DFT results

Q: What does Boltzmann equation in the hybrid HSE06 give for Mg2Si5N8 (Cc)?
A: The relative weight of the Wigner coherence term in κ_lat at 300 K (BTE with the HSE06 hybrid functional) is 7.15 %, the ratio of κL along the most conductive direction to that along the least conductive at 300 K (Boltzmann transport, HSE06) is 1.70, the min. principal κL (300 K, BTE, HSE06) is 7.96 W/m·K, the average fractional linewidth Γ/ω at T = 300 K from the HSE06 phonon BTE is 1.24 % and the average lattice thermal conductivity at 300 K (HSE06) is 10.6 W/m·K.

Q: What does hybrid DFT (HSE06) give for CuMgInTe3 (C2221) (temperature: 300)?
A: The κL along c at 300 K (HSE06, phonon BTE) is 6.79 W/m·K.